Simulation summary

formula  symmetry  theory  theoretical energy gap [eV]
Cs2Mn2SnGeF6  C2221  r2SCANh  1.76